Simulation summary

Calculations on rhombohedral GeSn2C2 (space group R3m) with PET-OMAD-S (machine-learned potential) yield a lowest optical-branch frequency at the BZ center (negative for an imaginary mode) of 28.97 cm-1.